First-principles data

With r2SCAN, we obtain for Cu substituting for Al at the asymmetric 31° grain boundary (-5 -3 4)/(-3 2 1) in θ-CuAl2 (antisite coverage 3.63 atoms/nm², most stable arrangement identified) (remark: not checked against measurements) a total segregation energy divided by the number of antisite atoms (from substitutional sites in bulk CuAl₂, negative if bound) of -0.65 eV.
With r2SCAN, we obtain for S substituting for Cu at the coincidence interface of Al-terminated θ-CuAl2(001) with TiN(001) (solute replacing Cu, d = 1.5 Å from the interface plane, solute density 1/0.72 nm⁻², coincidence cell 1:4, twist 0°, ε(TiN) = 0.3%, 0.3%) (remark: not checked against measurements; an idealized interface, with no sites tried inside the TiN; the solute relaxes over 1 Å off that site) a segregation energy E_seg (zero: solute substituting in bulk CuAl₂, negative: bound) of -0.70 eV.
With r2SCAN, we obtain for S substituting for Cu at the coincidence interface of Al-terminated θ-CuAl2(001) with O-terminated α-quartz SiO2(0001) (one solute atom per 1.08 nm², with SiO₂ strained 3.5% and -0.4% to fit a 3:5 surface-cell match at 15° rotation) (remark: not checked against measurements; an idealized interface, with no sites tried inside the SiO2; the partner has distorted; the solute relaxes over 1 Å off that site) an impurity segregation energy at the most favourable site with respect to a substitutional lattice site in bulk CuAl₂ (negative = exothermic) of -2.39 eV.
With RPBE, we obtain for Al substituting for Cu at the metastable form of the coincidence interface of Al-terminated θ-CuAl2(001) with N-terminated WC-type TaN(0001) (TaN strained 0.1% and -3.7% to fit a 3:15 surface-cell match at 15°, antisite density one per 1.08 nm²) (remark: not checked against measurements; an idealized interface, with no sites tried inside the TaN; the clean interface may be only metastable; a lower structure may exist) an impurity segregation energy at the most favourable site with respect to a substitutional lattice site in bulk CuAl₂ (negative = exothermic) of -0.72 eV.